Calculated properties

| crystal | symmetry | system | expt. | theory | remark | result |
|---|---|---|---|---|---|---|
| half-Heusler TiNiSb(1 1 0) | - | d_slab = 12.5 Å | - | BLYP | - | density of states within about 0.2 eV of the Fermi energy 0.787 states/eV per atom |
| tetragonal YCoIn₅ | P4/mmm | - | - | HSEsol | - | density of states within about 0.4 eV of the Fermi energy 0.305 states/eV per atom |
| MgZn2WN4 | I-42m | Sb substituting for Mg, 1 in 5 | - | PBEsol+U | - | total spin moment per cell 0.999 μB; highest spin moment of any atom 0.183 μB |
| rhombohedral PdZrF₆ | R3̄ | neutral missing palladium atom, 32 atoms per supercell | - | GGA-PBEsol | - | mean radial shift ⟨Δr⟩ of the defect's first neighbours (negative if inward) 0.201 Å; maximum host-atom displacement Δr_max 0.644 Å |
| tetragonal FeRhCo₂(1 0 0) | I4̄m2 | d_slab = 5.4 Å | - | GGA-PBEsol | - | magnetic moment per atom 1.9 μB/atom |
| rhombohedral TaW₆(101̄0) | R3̄ | d_slab = 3.4 Å | - | r²SCAN+D3(BJ) | - | density of states within about 0.2 eV of the Fermi energy 1.050 states/eV per atom |
| monoclinic Sr₃Cu₂In₄(1 1 0) | C2/m | d_slab = 8.6 Å | - | PET-MAD-S 1.6 (machine-learned potential) | doubtful: the cells may differ in a second way, such as a distortion that only some of them made, so their differences needn't come from the stated change | surface energy γ 0.7 J/m2 |
| tetragonal ScGeO(1 0 0) | P4/nmm | d_slab = 9.2 Å | - | mBEEF | doubtful: it includes the strain energy of another functional's geometry | surface energy γ 1.0 J/m2 |
| YAlCO | P63mc | (11-20) surface, 5.1 Å film | - | HSE06 hybrid DFT | - | ionization potential 3.8 eV |
| cubic BaPdGa | P2₁3 | - | - | SevenNet-0 (machine-learned potential) | - | formation energy -0.7 eV atom⁻¹ |
| rhombohedral Ba₃W₂O₉ | R3̄c | scandium on the barium site, 1 of 6 replaced | - | WC | - | total spin moment per cell 1 μB; highest spin moment of any atom 0.266 μB |
| tetragonal Mn₂Ga₃(1 0 0) | P4/m | d_slab = 9.0 Å | - | HISS | - | magnetic moment per atom 1.6 μB/atom |
| hexagonal La₃CuSiS₇ | P6₃ | - | - | HSE06 hybrid DFT | doubtful: it includes the strain energy of another functional's geometry | formation energy -1.8 eV atom⁻¹ |
| orthorhombic ScOBr | Pmmn | - | - | r²SCAN+D3(BJ) | - | computed band gap 3.8 eV |
| trigonal TlHgInCl₆ | P312 | neutral indium interstitial, 27 atoms per supercell | - | HSE06 hybrid DFT | - | computed maximum gap around the Fermi energy 1.065 eV; computed energy gap between occupied and unoccupied states 0.900 eV; total spin moment per cell 1 μB; highest spin moment of any atom 0.382 μB |
| YRhAu2 | I4/mmm | (100) surface, 4.0 Å film | - | HSE06 hybrid DFT | doubtful | density of states within about 0.2 eV of the Fermi energy 0.367 states/eV per atom |
| tetragonal CrN | I4/m | tungsten on the chromium site, 1 of 12 replaced | - | optB88-vdW | doubtful: it includes the strain energy of another functional's geometry | ΔE_sub 0.7 eV |
| RaCuB2O5 | C2 | - | - | DD-r²SCANH | - | computed energy gap between occupied and unoccupied states 5.423 eV; highest spin moment of any atom 0.797 μB |
| Au7Zn2Ga2 | Imm2 | (010) surface, 6.2 Å film | - | MACE-MPA-0 (machine-learned potential) | - | surface energy γ 0.5 J/m2 |
| monoclinic TeO₃ | C2/m | isolated sheet, layer count 3 | - | HSE06+D3 | - | ionization potential 10.5 eV |
| trigonal NbMo₃Se₆Te₂ | P3m1 | neutral missing tellurium atom (site 2 of 2), relative to the pure elements, supercell of 36 atoms | - | HSE06 hybrid DFT | doubtful: it includes the strain energy of another functional's geometry | formation energy 2.5 eV |
| hexagonal Mg₂RhSi | P6₃/mmc | - | - | HISS | - | density of states within about 0.2 eV of the Fermi energy 0.178 states/eV per atom |
| WMo2SnS8 | P3m1 | neutral Mo vacancy (site 2 of 2), 36-atom cell, from the pure elements | - | OFR2 | doubtful: it includes the strain energy of another functional's geometry | formation energy 5.5 eV |
| hexagonal Sr₂Ag₃In₆ | P6̄2m | - | - | GGA-PBEsol | - | mean atomic volume 26 Å³/atom |
| Ga5As3Sb2 | I-4m2 | (100) surface, 4.1 Å film | GaAs0.6Sb0.4 (alloy, F-43m): band gap 0.95 eV (298 K, E0 transition; flash-evaporated films and bulk samples, optical measurement) | HISS | - | computed band gap 1.8 eV |
| monoclinic Sr₃Pd₂Ge₄ | C2/m | - | - | r2SCAN meta-GGA | - | separation of the closest pair of atoms 2.434 Å |
| monoclinic Sc₆AlN₇(0 0 1) | C2/m | d_slab = 13.8 Å | - | HSE06 hybrid DFT | - | surface energy γ 2.0 J/m2 |
| tetragonal La₂Pd₄As₃Te | P4̄m2 | neutral antisite arsenic on the palladium sublattice (site 3 of 3), 30 atoms per supercell | - | r2SCAN meta-GGA | - | density of states within about 0.4 eV of the Fermi energy 0.437 states/eV per atom |
| orthorhombic ordered WGe₀.₇₅Si₁.₂₅ | Amm2 | - | - | MS-B86bl | - | density of states within about 0.4 eV of the Fermi energy 0.173 states/eV per atom |
| tetragonal ordered Cd₀.₂Zn₀.₈O | I4̄ | - | - | HSE06 hybrid DFT | - | formation energy -1.4 eV atom⁻¹ |
| Cu3Au-type TiPt₃ | - | silver on the titanium site, 1 of 8 replaced | - | rMS-RPBEl | doubtful: it includes the strain energy of another functional's geometry | ΔE_sub 2.7 eV |
| hexagonal CaMg₆Y | P6̄m2 | neutral missing magnesium atom (site 2 of 2), 48 atoms per supercell | - | HSE06 hybrid DFT | - | density of states within about 0.4 eV of the Fermi energy 0.567 states/eV per atom |